Relaxed structures from a DFT study of an adlayer of MeCp on Al-terminated D023-ZrAl3(110)

They can include metastable forms and reference structures, such as a clean host or a free molecule. Learned potentials proposed many of the starting structures, and made any amorphous part.

A slab (Al110C18H21Zr30), relaxed in rev-vdW-DF2 with the first 80 atoms held:
179
Lattice="16.5987 0 0 -7.5872 14.7631 0 0 0 27.5" pbc="T T F"
Al 8.299 0 6
Al 15.389 0.738 6
Al 5.881 1.476 6
Al 12.971 2.215 6
Al 3.462 2.953 6
Al 10.552 3.691 6
Al 1.044 4.429 6
Al 8.134 5.167 6
Al -1.375 5.905 6
Al 5.715 6.643 6
Al -3.794 7.382 6
Al 3.296 8.12 6
Al 10.386 8.858 6
Al 0.878 9.596 6
Al 7.968 10.334 6
Al -1.541 11.072 6
Al 5.549 11.81 6
Al -3.959 12.549 6
Al 3.131 13.287 6
Al -6.378 14.025 6
Al 3.546 0.37 7.417
Zr 10.692 1.2 7.417
Zr 1.07 1.753 7.417
Al 8.216 2.583 7.417
Al -1.292 3.323 7.417
Zr 5.854 4.153 7.417
Zr 12.831 4.705 7.417
Al 3.379 5.535 7.417
Al 10.47 6.275 7.417
Zr 1.017 7.105 7.417
Zr 7.994 7.658 7.417
Al -1.458 8.488 7.417
Al 5.633 9.228 7.417
Zr -3.82 10.058 7.417
Zr 3.157 10.611 7.417
Al 10.303 11.441 7.417
Al 0.796 12.181 7.417
Zr 7.942 13.011 7.417
Zr -1.68 13.563 7.417
Al 5.466 14.393 7.417
Al 8.299 0 8.834
Al 15.389 0.738 8.834
Al 5.881 1.476 8.834
Al 12.971 2.215 8.834
Al 3.462 2.953 8.834
Al 10.552 3.691 8.834
Al 1.044 4.429 8.834
Al 8.134 5.167 8.834
Al -1.375 5.905 8.834
Al 5.715 6.643 8.834
Al -3.794 7.382 8.834
Al 3.296 8.12 8.834
Al 10.386 8.858 8.834
Al 0.878 9.596 8.834
Al 7.968 10.334 8.834
Al -1.541 11.072 8.834
Al 5.549 11.81 8.834
Al -3.959 12.549 8.834
Al 3.131 13.287 8.834
Al -6.378 14.025 8.834
Zr 3.488 0.276 10.25
Al 10.634 1.106 10.25
Al 1.127 1.846 10.25
Zr 8.273 2.676 10.25
Zr -1.349 3.229 10.25
Al 5.797 4.059 10.25
Al 12.889 4.799 10.25
Zr 3.436 5.629 10.25
Zr 10.413 6.182 10.25
Al 0.96 7.012 10.25
Al 8.051 7.752 10.25
Zr -1.401 8.582 10.25
Zr 5.576 9.134 10.25
Al -3.877 9.964 10.25
Al 3.214 10.704 10.25
Zr 10.36 11.534 10.25
Zr 0.738 12.087 10.25
Al 7.885 12.917 10.25
Al -1.623 13.657 10.25
Zr 5.523 14.487 10.25
Al 5.876 1.477 11.577
Al 3.461 2.955 11.58
Al 1.043 4.428 11.584
Al -1.373 5.9 11.58
Al 12.8 7.381 11.57
Al 10.385 8.857 11.574
Al 7.968 10.334 11.579
Al 5.549 11.807 11.581
Al 3.127 13.282 11.573
Al 0.713 14.755 11.573
Al 15.382 0.744 11.701
Al 12.982 2.209 11.699
Al 10.541 3.698 11.709
Al 8.139 5.164 11.706
Al 5.7 6.654 11.718
Al 3.311 8.111 11.72
Al 0.868 9.601 11.709
Al -1.532 11.067 11.708
Al -3.974 12.559 11.72
Al -6.362 14.017 11.715
Zr 10.688 1.191 13.037
Zr 1.079 1.76 13.047
Zr 5.843 4.146 13.041
Zr 1.01 7.088 13.045
Zr 7.996 7.667 13.047
Zr -3.83 10.046 13.045
Zr 7.939 12.996 13.039
Zr -1.672 13.574 13.05
Zr 12.834 4.708 13.051
Zr 3.162 10.622 13.053
Al 3.507 0.299 13.386
Al -1.355 3.208 13.362
Al 3.418 5.601 13.381
Al 10.387 6.146 13.405
Al 5.588 9.158 13.385
Al 10.344 11.512 13.383
Al 0.72 12.057 13.413
Al 5.552 14.514 13.414
Al 8.302 2.737 13.466
Al -1.37 8.632 13.477
Al 8.306 0.024 14.199
Al 5.899 1.48 14.216
Al 3.466 2.951 14.226
Al 1.036 4.431 14.231
Al -1.383 5.907 14.218
Al -3.782 7.377 14.197
Al 10.392 8.854 14.209
Al 7.966 10.332 14.223
Al 5.543 11.819 14.224
Al 3.14 13.303 14.203
Al 5.683 6.659 14.522
Al 3.323 8.098 14.523
Al -3.992 12.563 14.524
Al -6.349 14.011 14.517
Al 15.471 0.701 14.643
Al 12.947 2.222 14.606
Al 10.6 3.663 14.674
Al 8.054 5.223 14.681
Al 0.953 9.547 14.681
Al -1.61 11.126 14.687
C 13.694 1.962 16.691
H 11.443 6.299 16.721
H 8.033 12.782 16.737
H 0.531 13 16.667
C 14.967 1.221 16.76
H 9.909 7.217 16.794
H 1.979 11.966 16.848
H 13.653 3.037 16.891
C 10.232 3.762 16.903
C 8.261 4.951 16.912
C 9.681 5.08 16.949
C 0.565 9.558 16.921
C -1.324 10.871 16.887
C 0.106 10.906 16.948
H -0.678 1.716 16.966
H 9.219 1.742 17.006
C 9.128 2.828 17.012
H 6.941 3.125 17.012
C 7.947 3.541 17.013
H -0.561 7.607 17.014
C -0.593 8.695 17.011
H -2.757 9.13 16.992
C -1.726 9.482 16.999
C 12.678 1.031 17.065
H 11.611 1.243 17.115
H 11.261 3.556 17.206
H 7.584 5.766 17.18
C 10.443 6.337 17.183
H 1.585 9.271 17.188
H -1.943 11.725 17.176
C 0.941 12.117 17.182
C 7.075 14.659 17.195
C 5.672 14.544 17.301
H 5.134 13.627 17.54
C 8.054 13.576 17.505
H 9.084 13.958 17.563
H 10.587 6.488 18.268
H 0.965 12.348 18.262
H 7.806 13.105 18.469

A slab (Al110C18H21Zr30), relaxed in rev-vdW-DF2 with the first 80 atoms held:
179
Lattice="16.5987 0 0 -7.5872 14.7631 0 0 0 27.5" pbc="T T F"
Al 8.299 0 6
Al 15.389 0.738 6
Al 5.881 1.476 6
Al 12.971 2.215 6
Al 3.462 2.953 6
Al 10.552 3.691 6
Al 1.044 4.429 6
Al 8.134 5.167 6
Al -1.375 5.905 6
Al 5.715 6.643 6
Al -3.794 7.382 6
Al 3.296 8.12 6
Al 10.386 8.858 6
Al 0.878 9.596 6
Al 7.968 10.334 6
Al -1.541 11.072 6
Al 5.549 11.81 6
Al -3.959 12.549 6
Al 3.131 13.287 6
Al -6.378 14.025 6
Al 3.546 0.37 7.417
Zr 10.692 1.2 7.417
Zr 1.07 1.753 7.417
Al 8.216 2.583 7.417
Al -1.292 3.323 7.417
Zr 5.854 4.153 7.417
Zr 12.831 4.705 7.417
Al 3.379 5.535 7.417
Al 10.47 6.275 7.417
Zr 1.017 7.105 7.417
Zr 7.994 7.658 7.417
Al -1.458 8.488 7.417
Al 5.633 9.228 7.417
Zr -3.82 10.058 7.417
Zr 3.157 10.611 7.417
Al 10.303 11.441 7.417
Al 0.796 12.181 7.417
Zr 7.942 13.011 7.417
Zr -1.68 13.563 7.417
Al 5.466 14.393 7.417
Al 8.299 0 8.834
Al 15.389 0.738 8.834
Al 5.881 1.476 8.834
Al 12.971 2.215 8.834
Al 3.462 2.953 8.834
Al 10.552 3.691 8.834
Al 1.044 4.429 8.834
Al 8.134 5.167 8.834
Al -1.375 5.905 8.834
Al 5.715 6.643 8.834
Al -3.794 7.382 8.834
Al 3.296 8.12 8.834
Al 10.386 8.858 8.834
Al 0.878 9.596 8.834
Al 7.968 10.334 8.834
Al -1.541 11.072 8.834
Al 5.549 11.81 8.834
Al -3.959 12.549 8.834
Al 3.131 13.287 8.834
Al -6.378 14.025 8.834
Zr 3.488 0.276 10.25
Al 10.634 1.106 10.25
Al 1.127 1.846 10.25
Zr 8.273 2.676 10.25
Zr -1.349 3.229 10.25
Al 5.797 4.059 10.25
Al 12.889 4.799 10.25
Zr 3.436 5.629 10.25
Zr 10.413 6.182 10.25
Al 0.96 7.012 10.25
Al 8.051 7.752 10.25
Zr -1.401 8.582 10.25
Zr 5.576 9.134 10.25
Al -3.877 9.964 10.25
Al 3.214 10.704 10.25
Zr 10.36 11.534 10.25
Zr 0.738 12.087 10.25
Al 7.885 12.917 10.25
Al -1.623 13.657 10.25
Zr 5.523 14.487 10.25
Al 8.298 -0.001 11.575
Al 5.879 1.476 11.58
Al 3.461 2.954 11.584
Al 1.045 4.427 11.577
Al -1.374 5.897 11.571
Al 12.801 7.382 11.576
Al 10.385 8.859 11.58
Al 7.971 10.335 11.581
Al 5.552 11.81 11.576
Al 3.125 13.287 11.571
Al 15.38 0.744 11.709
Al 12.979 2.209 11.707
Al 10.537 3.701 11.72
Al 8.148 5.158 11.714
Al 5.707 6.647 11.7
Al 3.309 8.114 11.7
Al 0.866 9.602 11.709
Al -1.535 11.069 11.706
Al -3.974 12.559 11.718
Al -6.363 14.017 11.72
Zr 10.681 1.189 13.045
Zr 5.85 4.14 13.046
Zr 1.018 7.096 13.041
Zr 8.004 7.665 13.042
Zr -3.832 10.051 13.04
Zr 3.157 10.618 13.046
Zr 7.934 12.994 13.044
Zr -1.679 13.572 13.049
Zr 1.075 1.764 13.055
Zr 12.839 4.716 13.05
Al 3.501 0.299 13.387
Al 8.257 2.65 13.379
Al -1.369 3.198 13.417
Al 3.454 5.643 13.36
Al 10.428 6.204 13.389
Al 5.561 9.1 13.414
Al 10.341 11.507 13.38
Al 0.711 12.051 13.41
Al -1.373 8.64 13.461
Al 5.554 14.537 13.473
Al 5.88 1.473 14.226
Al 3.456 2.956 14.23
Al 1.048 4.444 14.212
Al -1.369 5.928 14.196
Al -3.777 7.386 14.215
Al 10.387 8.858 14.225
Al 7.954 10.336 14.224
Al 5.541 11.808 14.21
Al 3.142 13.281 14.198
Al 0.719 14.758 14.211
Al 10.518 3.705 14.522
Al 8.158 5.148 14.514
Al -3.993 12.562 14.523
Al -6.352 14.003 14.524
Al 5.784 6.587 14.639
Al 3.276 8.132 14.608
Al 15.465 0.692 14.685
Al 12.896 2.264 14.684
Al 0.924 9.562 14.671
Al -1.621 11.124 14.683
H -1.735 4.201 16.746
C 3.849 7.651 16.689
H -0.227 3.238 16.778
C 5.037 6.78 16.767
H 1.849 12.056 16.777
H 0.354 13.034 16.758
C 15.079 0.747 16.909
C 13.14 1.986 16.899
H 4.971 5.703 16.944
H 2.854 7.261 16.93
H 8.268 7.582 16.875
C 0.526 9.576 16.909
C -1.397 10.839 16.899
H 11.774 0.193 16.992
C 12.79 0.582 17
C 14.564 2.078 16.951
H -0.552 7.596 16.996
C -0.61 8.684 17.001
H -2.784 9.063 16.991
C -1.763 9.44 16.997
C 0.029 10.914 16.952
H 6.439 13.517 16.998
C 6.365 14.603 17.004
C 4.304 8.958 17.055
H 3.689 9.858 17.085
H 16.106 0.501 17.188
H 12.486 2.816 17.179
C -1.246 3.318 17.187
C 6.131 7.586 17.19
H 1.543 9.318 17.212
H -2.042 11.676 17.18
C 0.833 12.143 17.193
C 5.678 8.924 17.288
H 7.605 6.027 17.441
C 7.508 7.119 17.528
H 6.308 9.783 17.517
H -1.154 3.499 18.273
H 0.931 12.318 18.279
H 7.752 7.398 18.566

A slab (Al110C24H28Zr30), relaxed in rev-vdW-DF2 with the first 80 atoms held:
192
Lattice="16.5987 0 0 -7.5872 14.7631 0 0 0 27.5" pbc="T T F"
Al 8.299 0 6
Al 15.389 0.738 6
Al 5.881 1.476 6
Al 12.971 2.215 6
Al 3.462 2.953 6
Al 10.552 3.691 6
Al 1.044 4.429 6
Al 8.134 5.167 6
Al -1.375 5.905 6
Al 5.715 6.643 6
Al -3.794 7.382 6
Al 3.296 8.12 6
Al 10.386 8.858 6
Al 0.878 9.596 6
Al 7.968 10.334 6
Al -1.541 11.072 6
Al 5.549 11.81 6
Al -3.959 12.549 6
Al 3.131 13.287 6
Al -6.378 14.025 6
Al 3.546 0.37 7.417
Zr 10.692 1.2 7.417
Zr 1.07 1.753 7.417
Al 8.216 2.583 7.417
Al -1.292 3.323 7.417
Zr 5.854 4.153 7.417
Zr 12.831 4.705 7.417
Al 3.379 5.535 7.417
Al 10.47 6.275 7.417
Zr 1.017 7.105 7.417
Zr 7.994 7.658 7.417
Al -1.458 8.488 7.417
Al 5.633 9.228 7.417
Zr -3.82 10.058 7.417
Zr 3.157 10.611 7.417
Al 10.303 11.441 7.417
Al 0.796 12.181 7.417
Zr 7.942 13.011 7.417
Zr -1.68 13.563 7.417
Al 5.466 14.393 7.417
Al 8.299 0 8.834
Al 15.389 0.738 8.834
Al 5.881 1.476 8.834
Al 12.971 2.215 8.834
Al 3.462 2.953 8.834
Al 10.552 3.691 8.834
Al 1.044 4.429 8.834
Al 8.134 5.167 8.834
Al -1.375 5.905 8.834
Al 5.715 6.643 8.834
Al -3.794 7.382 8.834
Al 3.296 8.12 8.834
Al 10.386 8.858 8.834
Al 0.878 9.596 8.834
Al 7.968 10.334 8.834
Al -1.541 11.072 8.834
Al 5.549 11.81 8.834
Al -3.959 12.549 8.834
Al 3.131 13.287 8.834
Al -6.378 14.025 8.834
Zr 3.488 0.276 10.25
Al 10.634 1.106 10.25
Al 1.127 1.846 10.25
Zr 8.273 2.676 10.25
Zr -1.349 3.229 10.25
Al 5.797 4.059 10.25
Al 12.889 4.799 10.25
Zr 3.436 5.629 10.25
Zr 10.413 6.182 10.25
Al 0.96 7.012 10.25
Al 8.051 7.752 10.25
Zr -1.401 8.582 10.25
Zr 5.576 9.134 10.25
Al -3.877 9.964 10.25
Al 3.214 10.704 10.25
Zr 10.36 11.534 10.25
Zr 0.738 12.087 10.25
Al 7.885 12.917 10.25
Al -1.623 13.657 10.25
Zr 5.523 14.487 10.25
Al 5.888 1.477 11.575
Al 3.459 2.955 11.58
Al 1.044 4.43 11.575
Al -1.374 5.901 11.572
Al -3.793 7.38 11.568
Al 10.383 8.865 11.583
Al 7.967 10.334 11.584
Al 5.549 11.815 11.582
Al 3.132 13.288 11.583
Al 0.714 14.76 11.586
Al 15.38 0.744 11.698
Al 12.977 2.212 11.702
Al 10.538 3.7 11.711
Al 8.135 5.164 11.702
Al 5.699 6.656 11.716
Al 3.314 8.11 11.716
Al 0.877 9.601 11.697
Al -1.525 11.064 11.711
Al -3.964 12.552 11.707
Al -6.371 14.02 11.701
Zr 10.684 1.198 13.047
Zr 1.071 1.757 13.04
Zr 5.831 4.142 13.031
Zr 1.012 7.09 13.044
Zr -3.82 10.047 13.043
Zr 3.177 10.626 13.04
Zr 7.938 13.009 13.034
Zr 12.829 4.718 13.053
Zr 7.996 7.672 13.053
Zr -1.669 13.563 13.054
Al 5.525 14.493 13.333
Al 8.273 2.697 13.364
Al -1.371 3.199 13.425
Al 3.413 5.602 13.389
Al 5.603 9.174 13.377
Al 10.377 11.556 13.363
Al 0.739 12.071 13.365
Al 3.46 0.226 13.474
Al 10.371 6.133 13.502
Al -1.37 8.621 13.461
Al 8.298 0.002 14.225
Al 5.867 1.475 14.208
Al 3.454 2.931 14.221
Al 1.03 4.419 14.211
Al -1.387 5.909 14.202
Al 12.801 7.381 14.191
Al 10.398 8.857 14.222
Al 7.986 10.348 14.229
Al 5.56 11.824 14.23
Al 3.134 13.297 14.228
Al 5.676 6.674 14.509
Al 3.336 8.11 14.509
Al 15.409 0.7 14.612
Al 12.926 2.223 14.611
Al 8.023 5.184 14.645
Al 0.981 9.562 14.621
Al -6.437 14.041 14.638
Al 10.569 3.649 14.67
Al -1.555 11.091 14.663
Al -3.922 12.499 14.651
H 8.325 2.669 16.586
H 1.122 11.512 16.611
H 10.35 11.688 16.604
C 14.713 0.828 16.722
C 13.421 1.52 16.715
C 8.806 3.633 16.742
H 12.399 5.865 16.738
H -3.643 9.403 16.651
C 0.408 10.694 16.704
C -5.655 12.591 16.739
H -1.812 14.301 16.666
H 12.47 0.995 16.826
H -0.656 4.937 16.8
C 8.147 4.889 16.847
C -1.037 10.849 16.787
C 10.203 3.853 16.921
C -4.234 12.65 16.864
C -6.16 13.911 16.887
H 7.196 14.516 16.904
H 7.073 4.996 17.008
C 0.711 9.344 16.979
C -0.919 1.794 17.143
C 13.678 2.859 17.114
H 1.713 8.933 17.1
H -3.63 11.773 17.097
H -1.462 11.805 17.106
H -7.205 14.129 17.102
C 2.547 0.001 17.207
H 10.895 3.047 17.172
H 12.935 3.645 17.22
C 9.149 5.867 17.197
C -1.563 9.564 17.221
C -3.879 14.013 17.215
H 0.149 1.614 17.257
C -1.538 3.036 17.336
C 10.388 5.253 17.255
H 8.962 6.93 17.341
C -0.511 8.664 17.279
H 2.493 1.077 17.373
H -0.599 7.601 17.502
C -2.988 9.249 17.53
C -2.497 14.491 17.513
C 11.68 5.928 17.578
H 5.101 0.808 17.717
C -0.866 4.322 17.697
H 11.511 6.992 17.793
H -3.089 8.202 17.844
H 0.097 4.146 18.198
H -3.378 9.883 18.344
H -1.495 4.93 18.365
H -2.076 13.977 18.394
H 12.168 5.479 18.46

A slab (Al110C24H28Zr30), relaxed in rev-vdW-DF2 with the first 80 atoms held:
192
Lattice="16.5987 0 0 -7.5872 14.7631 0 0 0 27.5" pbc="T T F"
Al 8.299 0 6
Al 15.389 0.738 6
Al 5.881 1.476 6
Al 12.971 2.215 6
Al 3.462 2.953 6
Al 10.552 3.691 6
Al 1.044 4.429 6
Al 8.134 5.167 6
Al -1.375 5.905 6
Al 5.715 6.643 6
Al -3.794 7.382 6
Al 3.296 8.12 6
Al 10.386 8.858 6
Al 0.878 9.596 6
Al 7.968 10.334 6
Al -1.541 11.072 6
Al 5.549 11.81 6
Al -3.959 12.549 6
Al 3.131 13.287 6
Al -6.378 14.025 6
Al 3.546 0.37 7.417
Zr 10.692 1.2 7.417
Zr 1.07 1.753 7.417
Al 8.216 2.583 7.417
Al -1.292 3.323 7.417
Zr 5.854 4.153 7.417
Zr 12.831 4.705 7.417
Al 3.379 5.535 7.417
Al 10.47 6.275 7.417
Zr 1.017 7.105 7.417
Zr 7.994 7.658 7.417
Al -1.458 8.488 7.417
Al 5.633 9.228 7.417
Zr -3.82 10.058 7.417
Zr 3.157 10.611 7.417
Al 10.303 11.441 7.417
Al 0.796 12.181 7.417
Zr 7.942 13.011 7.417
Zr -1.68 13.563 7.417
Al 5.466 14.393 7.417
Al 8.299 0 8.834
Al 15.389 0.738 8.834
Al 5.881 1.476 8.834
Al 12.971 2.215 8.834
Al 3.462 2.953 8.834
Al 10.552 3.691 8.834
Al 1.044 4.429 8.834
Al 8.134 5.167 8.834
Al -1.375 5.905 8.834
Al 5.715 6.643 8.834
Al -3.794 7.382 8.834
Al 3.296 8.12 8.834
Al 10.386 8.858 8.834
Al 0.878 9.596 8.834
Al 7.968 10.334 8.834
Al -1.541 11.072 8.834
Al 5.549 11.81 8.834
Al -3.959 12.549 8.834
Al 3.131 13.287 8.834
Al -6.378 14.025 8.834
Zr 3.488 0.276 10.25
Al 10.634 1.106 10.25
Al 1.127 1.846 10.25
Zr 8.273 2.676 10.25
Zr -1.349 3.229 10.25
Al 5.797 4.059 10.25
Al 12.889 4.799 10.25
Zr 3.436 5.629 10.25
Zr 10.413 6.182 10.25
Al 0.96 7.012 10.25
Al 8.051 7.752 10.25
Zr -1.401 8.582 10.25
Zr 5.576 9.134 10.25
Al -3.877 9.964 10.25
Al 3.214 10.704 10.25
Zr 10.36 11.534 10.25
Zr 0.738 12.087 10.25
Al 7.885 12.917 10.25
Al -1.623 13.657 10.25
Zr 5.523 14.487 10.25
Al 5.883 1.477 11.577
Al 3.462 2.954 11.571
Al 1.04 4.426 11.582
Al -1.372 5.898 11.583
Al 12.801 7.381 11.577
Al 10.384 8.864 11.586
Al 7.967 10.334 11.587
Al 5.549 11.804 11.582
Al 3.127 13.285 11.573
Al 0.713 14.761 11.572
Al 15.378 0.746 11.699
Al 12.979 2.21 11.705
Al 10.537 3.702 11.72
Al 8.151 5.159 11.719
Al 5.708 6.649 11.704
Al 3.309 8.113 11.699
Al 0.87 9.601 11.709
Al -1.534 11.067 11.706
Al -3.968 12.554 11.701
Al -6.372 14.021 11.7
Zr 10.676 1.189 13.04
Zr 1.069 1.765 13.048
Zr 5.85 4.134 13.04
Zr 12.837 4.72 13.049
Zr 1.017 7.093 13.039
Zr -3.825 10.058 13.038
Zr 7.932 13.004 13.045
Zr -1.677 13.562 13.042
Zr 8.007 7.671 13.052
Zr 3.165 10.612 13.05
Al 10.363 11.543 13.34
Al 3.465 0.239 13.435
Al 8.255 2.653 13.39
Al -1.364 3.223 13.365
Al 3.461 5.648 13.415
Al 10.436 6.216 13.384
Al 5.575 9.12 13.364
Al 0.722 12.052 13.393
Al 5.531 14.522 13.425
Al -1.368 8.634 13.46
Al 5.864 1.462 14.214
Al 3.455 2.947 14.2
Al 1.046 4.433 14.222
Al -1.366 5.925 14.222
Al -3.771 7.396 14.215
Al 10.396 8.871 14.234
Al 7.969 10.345 14.234
Al 5.546 11.815 14.223
Al 3.135 13.28 14.202
Al 0.705 14.753 14.201
Al 10.52 3.715 14.52
Al 8.17 5.152 14.517
Al 15.411 0.721 14.6
Al 5.799 6.607 14.639
Al 3.278 8.125 14.602
Al -3.94 12.516 14.623
Al -6.434 14.044 14.614
Al 12.901 2.267 14.65
Al 0.936 9.566 14.668
Al -1.582 11.113 14.663
H 10.536 1.319 16.549
C 14.814 1.428 16.708
H 5.932 3.907 16.724
C 4.036 7.865 16.693
H 1.8 12.183 16.74
C -4.558 12.686 16.733
C -5.932 13.186 16.731
H -0.867 2.013 16.801
C 13.474 2.037 16.754
H 3.435 2.23 16.818
C 5.303 7.113 16.758
H 9.788 12.54 16.759
H 0.266 13.1 16.755
H 4.004 8.942 16.882
C 0.592 9.65 16.903
C -1.384 10.828 16.913
C 0.035 10.965 16.946
H 13.345 3.09 17.023
H -0.41 7.625 17.011
H 6.261 7.6 16.964
C -0.506 8.71 17.015
H -2.694 8.994 17.018
C -1.691 9.418 17.018
H -4.343 11.64 16.972
C 14.653 0.066 17.064
C 3.014 6.944 17.069
H 1.949 7.165 17.122
C -3.738 13.792 17.147
H 7.859 14.087 17.14
C -5.878 14.55 17.099
H 0.853 0.447 17.238
C 12.569 1.008 17.197
C 4.987 5.79 17.194
H 1.624 9.45 17.199
H -2.058 11.636 17.199
C 0.79 12.227 17.178
H -2.651 13.774 17.245
C 3.061 0.164 17.327
C 3.585 5.688 17.304
C 5.699 14.575 17.304
C 11.115 1.18 17.482
C 5.959 4.697 17.496
H 3.037 4.778 17.545
H 5.271 13.603 17.547
H 6.991 5.072 17.552
C 3.531 1.537 17.678
H 10.709 0.296 17.995
H 4.589 1.535 17.979
H 10.929 2.066 18.11
H 0.904 12.4 18.262
H 2.94 1.969 18.501
H 5.71 4.226 18.46

A slab (Al110C24H28Zr30), relaxed in rev-vdW-DF2 with the first 80 atoms held:
192
Lattice="16.5987 0 0 -7.5872 14.7631 0 0 0 27.5" pbc="T T F"
Al 8.299 0 6
Al 15.389 0.738 6
Al 5.881 1.476 6
Al 12.971 2.215 6
Al 3.462 2.953 6
Al 10.552 3.691 6
Al 1.044 4.429 6
Al 8.134 5.167 6
Al -1.375 5.905 6
Al 5.715 6.643 6
Al -3.794 7.382 6
Al 3.296 8.12 6
Al 10.386 8.858 6
Al 0.878 9.596 6
Al 7.968 10.334 6
Al -1.541 11.072 6
Al 5.549 11.81 6
Al -3.959 12.549 6
Al 3.131 13.287 6
Al -6.378 14.025 6
Al 3.546 0.37 7.417
Zr 10.692 1.2 7.417
Zr 1.07 1.753 7.417
Al 8.216 2.583 7.417
Al -1.292 3.323 7.417
Zr 5.854 4.153 7.417
Zr 12.831 4.705 7.417
Al 3.379 5.535 7.417
Al 10.47 6.275 7.417
Zr 1.017 7.105 7.417
Zr 7.994 7.658 7.417
Al -1.458 8.488 7.417
Al 5.633 9.228 7.417
Zr -3.82 10.058 7.417
Zr 3.157 10.611 7.417
Al 10.303 11.441 7.417
Al 0.796 12.181 7.417
Zr 7.942 13.011 7.417
Zr -1.68 13.563 7.417
Al 5.466 14.393 7.417
Al 8.299 0 8.834
Al 15.389 0.738 8.834
Al 5.881 1.476 8.834
Al 12.971 2.215 8.834
Al 3.462 2.953 8.834
Al 10.552 3.691 8.834
Al 1.044 4.429 8.834
Al 8.134 5.167 8.834
Al -1.375 5.905 8.834
Al 5.715 6.643 8.834
Al -3.794 7.382 8.834
Al 3.296 8.12 8.834
Al 10.386 8.858 8.834
Al 0.878 9.596 8.834
Al 7.968 10.334 8.834
Al -1.541 11.072 8.834
Al 5.549 11.81 8.834
Al -3.959 12.549 8.834
Al 3.131 13.287 8.834
Al -6.378 14.025 8.834
Zr 3.488 0.276 10.25
Al 10.634 1.106 10.25
Al 1.127 1.846 10.25
Zr 8.273 2.676 10.25
Zr -1.349 3.229 10.25
Al 5.797 4.059 10.25
Al 12.889 4.799 10.25
Zr 3.436 5.629 10.25
Zr 10.413 6.182 10.25
Al 0.96 7.012 10.25
Al 8.051 7.752 10.25
Zr -1.401 8.582 10.25
Zr 5.576 9.134 10.25
Al -3.877 9.964 10.25
Al 3.214 10.704 10.25
Zr 10.36 11.534 10.25
Zr 0.738 12.087 10.25
Al 7.885 12.917 10.25
Al -1.623 13.657 10.25
Zr 5.523 14.487 10.25
Al 8.297 0.003 11.578
Al 5.881 1.478 11.576
Al 3.465 2.951 11.573
Al 1.038 4.43 11.579
Al -1.377 5.912 11.576
Al -3.795 7.383 11.575
Al 10.386 8.859 11.586
Al 7.969 10.333 11.586
Al 5.551 11.804 11.586
Al 3.136 13.288 11.575
Al 15.372 0.746 11.719
Al 12.987 2.205 11.717
Al 10.546 3.696 11.703
Al 8.146 5.158 11.701
Al 5.709 6.649 11.706
Al 3.303 8.117 11.701
Al 0.868 9.601 11.704
Al -1.536 11.069 11.708
Al -3.974 12.557 11.7
Al -6.373 14.02 11.704
Zr 10.688 1.182 13.041
Zr 1.074 1.774 13.04
Zr 5.852 4.143 13.046
Zr 12.846 4.719 13.048
Zr 1.015 7.109 13.046
Zr 8.006 7.659 13.046
Zr 3.155 10.617 13.03
Zr -1.681 13.58 13.035
Zr -3.831 10.059 13.053
Zr 7.928 12.998 13.054
Al 5.57 9.12 13.343
Al 3.466 0.264 13.403
Al 8.296 2.694 13.412
Al -1.326 3.256 13.387
Al 10.413 6.163 13.364
Al -1.393 8.613 13.382
Al 10.36 11.553 13.375
Al 5.498 14.453 13.388
Al 3.471 5.689 13.485
Al 0.7 12.036 13.46
Al 5.882 1.477 14.211
Al 3.469 2.968 14.203
Al 1.069 4.447 14.219
Al -1.364 5.912 14.211
Al -3.796 7.39 14.209
Al 10.385 8.859 14.229
Al 7.964 10.321 14.23
Al 5.532 11.794 14.232
Al 3.103 13.272 14.212
Al 0.7 14.748 14.213
Al 15.352 0.754 14.515
Al 13.007 2.196 14.513
Al 10.641 3.651 14.639
Al 8.121 5.175 14.601
Al 3.283 8.191 14.634
Al -3.941 12.553 14.601
Al -6.461 14.07 14.638
Al 5.785 6.626 14.652
Al 0.892 9.552 14.658
Al -1.605 11.112 14.66
H -1.36 7.685 16.64
H 5.877 8.857 16.591
H 10.77 0.912 16.747
H 0.909 2.005 16.697
C 8.889 4.888 16.688
C 5.163 8.045 16.73
C -4.657 12.876 16.692
H 4.46 3.9 16.753
C 10.159 4.142 16.762
C 3.74 8.189 16.801
H -2.765 8.774 16.836
C -5.944 13.594 16.765
H 8.85 5.962 16.889
C 0.579 9.734 16.878
C -0.85 9.758 16.932
C -1.255 11.122 16.928
H -4.597 11.806 16.916
C 7.868 3.955 17.042
H 11.114 4.631 16.975
C 5.477 6.684 16.964
H 3.27 9.152 17.004
C 1.037 11.103 17.013
H 2.079 11.421 17.011
C -0.064 11.936 17.032
H -0.044 13.025 17.039
H 9.712 13.084 16.983
C -3.655 13.831 17.046
H 6.801 4.163 17.074
H -2.583 13.644 17.08
C 1.927 0.165 17.184
C 9.847 2.814 17.181
H 6.482 6.322 17.182
C 3.214 6.899 17.185
C -1.732 8.581 17.163
H 1.147 8.848 17.166
H -2.261 11.435 17.209
C 3.329 0.308 17.275
C 8.444 2.702 17.272
C 4.25 5.984 17.274
H 2.158 6.661 17.319
C 0.931 1.235 17.49
H 3.852 1.238 17.5
C 10.822 1.726 17.492
H 7.899 1.784 17.494
H 11.857 2.096 17.513
H -0.087 0.83 17.589
C 4.128 4.531 17.6
H 3.085 4.264 17.825
H -1.759 8.343 18.241
H 1.195 1.74 18.432
H 10.595 1.286 18.475
H 4.746 4.254 18.471
